compound; space group; theory; result
Ta4AlB10; P6/mmm; r²SCAN; "ε2^inter(0.5 eV) 85; ε2^inter(0.75 eV) 64; ε2^inter(1 eV) 48; ε2^inter(1.25 eV) 36; ε2^inter(1.5 eV) 27; ε2^inter(2 eV) 20"
CuCs3Cl5; Ibam, orthorhombic; r²SCAN+rVV10; on-site magnetic moment m_Cu 0.60 μ_B
PtCoFe2; I4/mmm, tetragonal; r²SCAN; calculated bandgap energy 0.0 eV
Ni6Si2P; P-62m; r²SCAN; "orbital-resolved DOS at EF for Ni 3d (eV⁻¹ per Ni atom) 0.20; orbital-resolved DOS at EF for Si 3p (eV⁻¹ per Si atom) 0.18; orbital-resolved DOS at EF for P 3p (eV⁻¹ per P atom) 0.14"
C16H20S2Si2; P2_1/c, monoclinic; r²SCAN+rVV10; "nearest-neighbour C–H distance 1.08 angstrom; C–C nearest-neighbor distance 1.22 angstrom; nearest-neighbour C–S distance 1.72 angstrom; nearest-neighbour Si–C distance 1.83 angstrom"
CsKGeTe3; P-1; r²SCAN+rVV10; "number of electrons in occupied 5p states per Cs atom 6.0; mean energy of the filled cesium 5p states measured from the valence band edge -8.10 eV; number of electrons in occupied 3p states per K atom 6.0; mean energy of the filled potassium 3p states measured from the valence band edge -13.67 eV; number of electrons in occupied 4s states per Ge atom 1.4; mean energy of the filled germanium 4s states measured from the valence band edge -8.96 eV"
Fe7Si4O16; P2_1/c, monoclinic; r²SCAN+U; me* along b 33 m0
Au2MgCa2; C2/m, monoclinic; r²SCAN; "average partial charge on calcium by Bader partitioning 1.38 e; average partial charge on magnesium by Bader partitioning 1.40 e; average partial charge on gold by Bader partitioning -2.08 e"
TaYbRa2O6; Fm-3m, cubic; r²SCAN; "mean Ra Bader volume 25.0 Å^3; mean Yb Bader volume 11.9 Å^3; mean Ta Bader volume 9.0 Å^3; mean O Bader volume 13.6 Å^3"
SnGa4In3; Pmmn, orthorhombic; r²SCAN; "ε2^inter(3 eV) 8.1; ε2^inter(5 eV) 1.7"
MoZr4C5; R-3m, rhombohedral; r²SCAN; worst-axis ρ0λ 36.2 ×10⁻¹⁶ Ω m²
C11H8AgN5O3; P-1, triclinic; r²SCAN+rVV10; "mean Ag Bader volume 20.7 Å^3; mean C Bader volume 10.0 Å^3; mean O Bader volume 15.7 Å^3; mean N Bader volume 10.3 Å^3; mean H Bader volume 5.9 Å^3"
HgAgSI; Pmma, orthorhombic; r²SCAN+rVV10; "number of electrons in occupied 5p states per I atom 5.6; mean energy of the filled iodine 5p states measured from the valence band edge -1.73 eV"
Ga2Zn3Ag7; Fmmm, orthorhombic; r²SCAN; "EFG Vzz (Ga) -0.67 ×10²¹ V/m²; electric field gradient asymmetry η at the gallium nucleus 0.47; magnitude of the Ga quadrupole coupling constant 2.78 MHz; highest Ga NQR frequency 1.44 MHz"
TaCr3Na3Se8; R-3m, rhombohedral; r²SCAN; calculated width of the forbidden gap in the insulating spin sub-band 1.39 eV
Ag6Mg2Ca3; Im-3m, cubic; r²SCAN; "number of electrons in occupied 4d states per Ag atom 9.9; occupied Ag 4d band center relative to the Fermi level -5.17 eV"